compound, space group, system, functional, remark, result
orthorhombic In5PSb4, Cmmm, -, MS-PBEl, -, theoretical energy gap 0.0 eV
cubic CrFe3Se4, P-43m, -, DFT (LDA), doubtful: it includes the strain energy of another functional's geometry, ΔEf 0.0 eV per atom
2H-BaNiO3, P63/mmc, +2% biaxial strain in the (11-20) plane, TPSSh, -, theoretical energy gap 2.5 eV
monoclinic Fe3Co2PdNi6, Pm, -, PET-OMat-S (machine-learned potential), without LO-TO splitting, highest-frequency Γ mode without LO–TO splitting 281 1/cm